Computed values

With RPBE+D4, we obtain for diffusion of the interstitial N along the coincidence interface of Al-terminated θ-CuAl2(001) with two sheets of graphene (matched at 3:20 surface cells, rotated by 15°, graphene strained by 3.5% and -0.4%) (remark: the same calculation in r2SCAN missed its lab check; an idealized interface; its electronic state is unsure; its dispersion energy is unsure) a migration barrier (along [010]) of 1.28 eV, a migration barrier (along [-100]) of 1.28 eV, a migration barrier in the easiest direction minus the bulk's of -0.32 eV and a migration barrier in the easiest direction minus the bulk's, plus the segregation energy of -0.27 eV.
With RPBE on r²SCAN geometries, we obtain for vacancy-assisted Os migration in MoP (P$\bar{6}$m2, No. 187) (on P's site, paired with a vacancy of P) (remark: not checked against measurements; an upper bound; activation energies built on it missed their lab check) a migration barrier (within the (001) plane) of 2.12 eV, a upper bound on the migration barrier (in all three dimensions) of 3.23 eV and a top of the highest hop in which the guest moves (above the lowest guest-vacancy pair) of 1.74 eV.
With DFT (r2SCAN), we obtain for vacancy-assisted Ti migration in IrAl (Pm$\bar{3}$m, No. 221) (on Al's site, paired with a vacancy of Al) (remark: not checked against measurements; the ideal crystal is unstable in this method; activation energies built on it missed their lab check) a migration barrier (in all three dimensions) of 3.58 eV and a top of the highest hop in which the guest moves (above the lowest guest-vacancy pair) of 3.58 eV.
With optB86b-vdW on r²SCAN geometries, we obtain for vacancy-assisted Ge migration in WC (P$\bar{6}$m2, No. 187) (on W's site, paired with a vacancy of W) (remark: not checked against measurements; activation energies built on it missed their lab check) a migration barrier (within the (001) plane) of 3.49 eV, a upper bound on the migration barrier (in all three dimensions) of 4.12 eV and a top of the highest hop in which the guest moves (above the lowest guest-vacancy pair) of 0.35 eV.
Calculations on vacancy-assisted La migration in ZrN (Fm$\bar{3}$m, No. 225) (on Zr's site, paired with a vacancy of Zr) with optB86b-vdW on r²SCAN geometries (remark: not checked against measurements; activation energies built on it missed their lab check) yield a migration barrier (in all three dimensions) of 4.25 eV and a top of the highest hop in which the guest moves (above the lowest guest-vacancy pair) of 3.23 eV.
With DFT (PBEsol), we obtain for diffusion of the pair of substitutional Ru and a vacancy on Cu sites along the (112)[1-10] symmetric tilt grain boundary in θ-CuAl2 (remark: not checked against measurements; a path might leave an antisite behind; a lower path may exist) a migration barrier (along [1-10]) of 2.72 eV, a migration barrier (along [11-1]) of 2.72 eV, a migration barrier in the easiest direction minus the bulk's of 0.76 eV and a migration barrier in the easiest direction minus the bulk's, plus the segregation energy of -0.77 eV.
With DFT (PBEsol), we obtain for the Si adatom on Si-terminated C49 ZrSi2(130) (ideal cut, lowest-energy termination) (remark: the same calculation in r2SCAN missed its lab check on pure metals' adatoms; a lower path may exist; this ideal face wouldn't be stable in equilibrium) a migration barrier (along [001]) of 0.75 eV, a migration barrier (across [001]) of 1.15 eV and a migration barrier counted from the lowest metastable state on its path (across [001]) of 1.15 eV.
With RPBE on r²SCAN geometries, we obtain for Li$_\text{i}$ diffusion in TiSi (Pnma, No. 62) (axes b < c < a) (remark: not checked against measurements) a migration barrier (along [010]) of 1.56 eV, a migration barrier (in all three dimensions) of 1.97 eV and a solution energy at the highest saddle (against bulk Li) of 4.24 eV.
With RPBE on r²SCAN geometries, we obtain for Os$_\text{i}$ diffusion in HfB$_{2}$ (P6/mmm, No. 191) (remark: not checked against measurements) a migration barrier (within the (001) plane) of 3.49 eV, a upper bound on the migration barrier (in all three dimensions) of 4.10 eV, an energy of the true interstitial above the lowest form, where it takes a host atom's site of 2.97 eV and a migration barrier as a true interstitial, never resting on a host atom's site of 0.68 eV.
Calculations on vacancy-assisted Li migration in Ti (P6$_{3}$/mmc, No. 194) (on Ti's site, paired with a vacancy of Ti) with DFT (r2SCAN) (remark: not checked against measurements; a structure wasn't relaxed in its final electronic state) yield a migration barrier (within the (001) plane) of 0.55 eV, a upper bound on the migration barrier (in all three dimensions) of 0.68 eV, a top of the highest hop in which the guest moves (above the lowest guest-vacancy pair) of 0.55 eV and a solute-vacancy binding energy (positive if they attract) of 0.15 eV.
With DFT (PBEsol), we obtain for diffusion of the interstitial H along the Σ5 (001) twist grain boundary in diamond-cubic Si (charge -1) (remark: not checked against measurements; no finite-size charge correction) a migration barrier (along [310]) of 0.72 eV.
With optB86b-vdW on r²SCAN geometries, we obtain for vacancy-assisted Mo migration in RhAl (Pm$\bar{3}$m, No. 221) (on Al's site, paired with a vacancy of Al) (remark: not checked against measurements; activation energies built on it missed their lab check) a migration barrier (in all three dimensions) of 2.92 eV and a top of the highest hop in which the guest moves (above the lowest guest-vacancy pair) of 2.92 eV.
Calculations on Re$_\text{i}$ diffusion in Ni$_{3}$Si (Pm$\bar{3}$m, No. 221) with DFT (r2SCAN) (remark: not checked against measurements) yield a migration barrier (within the (001) plane) of 1.33 eV, a migration barrier (in all three dimensions) of 1.44 eV and a solution energy at the highest saddle (against bulk Re) of 6.45 eV.
Calculations on Pt$_\text{i}$ diffusion in Ni$_{2}$Si (Pnma, No. 62) (axes b < a < c) with optB86b-vdW on r²SCAN geometries (remark: not checked against measurements; the whole cell distorts, so it may depend on the cell's size) yield a migration barrier (along [010]) of 1.31 eV, a migration barrier (within the (100) plane) of 1.31 eV, a migration barrier (in all three dimensions) of 1.46 eV and a solution energy at the highest saddle (against bulk Pt) of 4.19 eV.
With PBEsol on r²SCAN geometries, we obtain for vacancy-assisted Au migration in RhSi (Pnma, No. 62) (on Si's site, paired with a vacancy of Si, axes b < a < c) (remark: not checked against measurements; activation energies built on it missed their lab check) a migration barrier (along [010]) of 0.82 eV, a upper bound on the migration barrier (in all three dimensions) of 2.19 eV and a top of the highest hop in which the guest moves (above the lowest guest-vacancy pair) of 0.23 eV.
Calculations on vacancy-assisted Zr migration in Ru$_{2}$Al$_{3}$ (I4/mmm, No. 139) (on Al's site, paired with a vacancy of Al) with PBEsol on r²SCAN geometries (remark: not checked against measurements; a lower, disordered structure isn't counted; an upper bound; activation energies built on it missed their lab check) yield a migration barrier (within the (001) plane) of 1.34 eV, a upper bound on the migration barrier (in all three dimensions) of 3.80 eV and a top of the highest hop in which the guest moves (above the lowest guest-vacancy pair) of 0.71 eV.
Calculations on vacancy-assisted Ga migration in Ti$_{2}$AlC (P6$_{3}$/mmc, No. 194) (on Al's site, paired with a vacancy of Al) with optB86b-vdW on r²SCAN geometries (remark: not checked against measurements; activation energies built on it missed their lab check) yield a migration barrier (within the (001) plane) of 0.81 eV and a top of the highest hop in which the guest moves (above the lowest guest-vacancy pair) of 0.66 eV.
Calculations on vacancy-mediated Cr diffusion on the Ti sublattice in Ti$_{2}$CN (I4$_{1}$/amd, No. 141) (an ordered alloy) with RPBE on r²SCAN geometries (remark: not checked against measurements; activation energies built on it missed their lab check) yield a migration barrier (in all three dimensions) of 3.88 eV and a top of the highest hop in which the guest moves (above the lowest guest-vacancy pair) of 3.55 eV.
Calculations on Ir$_\text{i}$ diffusion in TiB$_{2}$ (P6/mmm, No. 191) with optB86b-vdW on r²SCAN geometries (remark: not checked against measurements) yield a migration barrier (within the (001) plane) of 1.63 eV, a upper bound on the migration barrier (in all three dimensions) of 2.80 eV, an energy of the true interstitial above the lowest form, where it takes a host atom's site of 1.20 eV and a migration barrier as a true interstitial, never resting on a host atom's site of 0.42 eV.
Calculations on diffusion of the Co self-interstitial along the coincidence interface of B20 CoSi(001) with Ta-terminated WC-type TaN(0001) (matched at 8:21 surface cells, rotated by 0°, TaN strained by -0.5% and -1.5%) with DFT (PBEsol) (remark: the same calculation in r2SCAN missed its lab check; an idealized interface; the defect's lowest form includes an antisite, and might come apart; not relaxed in its magnetic state; the interface was relaxed in a higher electronic state) yield a migration barrier (along [100]) of 2.11 eV, a migration barrier (along [010]) of 2.11 eV, a migration barrier in the easiest direction minus the bulk's of 0.82 eV and a migration barrier in the easiest direction minus the bulk's, plus the segregation energy of -2.42 eV.
With DFT (PBEsol), we obtain for Ga$_\text{i}$ diffusion in zinc-blende BN (path: the lowest for long-range travel, charge +1) (remark: not checked against measurements) a migration barrier of 4.81 eV.
Calculations on diffusion of the pair of substitutional Al and a vacancy on Si sites along the Σ11 (113)[1-10] symmetric tilt grain boundary in fluorite CoSi2 with DFT (r2SCAN) (remark: not checked against measurements; a lower path may exist) yield a migration barrier (along [1-10]) of 2.57 eV, a migration barrier (along [33-2]) of 2.74 eV, a migration barrier in the easiest direction minus the bulk's of 0.55 eV and a migration barrier in the easiest direction minus the bulk's, plus the segregation energy of -1.85 eV.
Calculations on vacancy-assisted K migration in TaN (P$\bar{6}$2m, No. 189) (on Ta's site, paired with a vacancy of Ta) with DFT (r2SCAN) (remark: not checked against measurements; activation energies built on it missed their lab check) yield a migration barrier (within the (001) plane) of 5.34 eV, a upper bound on the migration barrier (in all three dimensions) of 6.72 eV and a top of the highest hop in which the guest moves (above the lowest guest-vacancy pair) of 1.81 eV.
With PBEsol on r²SCAN geometries, we obtain for Mo$_\text{i}$ diffusion in Ta$_{4}$N$_{5}$ (I4/m, No. 87) (remark: not checked against measurements) a migration barrier (in all three dimensions) of 5.34 eV and a solution energy at the highest saddle (against bulk Mo) of 7.01 eV.